We ran HSE06 on AuZn5 [P-62m] (remark: doubtful: it includes the strain energy of another functional's geometry) and found that its energy of formation is -0.13 eV per atom.
When Al2B2Ni [P4/mbm] is calculated with PET-OMat-S (machine-learned potential), the energy of formation is -0.18 eV per atom.
We ran r2SCAN on F18Pb2SrZr3 [Immm] and found that its energy of formation is -3.70 eV per atom.
We ran r2SCAN on BeMg2SeTe2 [Cm] and found that its energy of formation is -0.88 eV per atom.
When As3Fe4Nb2PZr2 [Pm] is calculated with PBEsol, the energy of formation is -0.82 eV per atom.
We ran SevenNet-l3i5 (machine-learned potential) on CsK3Ag4F12 [P422] and found that its energy of formation is -1.91 eV per atom.
When As4Ga3In3P2 [Pm] is calculated with PET-OMat-S (machine-learned potential), the energy of formation is -0.27 eV per atom.
We ran r2SCAN on CGe2Mn2Zr2 [I4/mmm] and found that its energy of formation is -0.65 eV per atom.
When Ag3SiTe4 [Pmn2_1] is calculated with r2SCAN+SOC (remark: doubtful: it includes the strain energy of another functional's geometry), the energy of formation is -0.09 eV per atom.
We ran PBEsol on orthorhombic BaCu2Se2 and found that its energy of formation is -0.91 eV per atom.
We ran AM05 on NiPdSn2 [P-3m1] (remark: doubtful: it includes the strain energy of another functional's geometry) and found that its energy of formation is -0.32 eV per atom.
When a nanosheet of ordered HfSe1.2Te0.8 [Cm] (number of layers: 1) is calculated with vdW-DF2 (remark: doubtful: it includes the strain energy of another functional's geometry), the energy of formation is -1.01 eV per atom.